First-principles data

Within DFT-PBE, tetragonal NbWC2 (space group P4/mmm) (remark: doubtful: it includes the strain energy of another functional's geometry) is found to have an E_f of -0.20 eV per atom.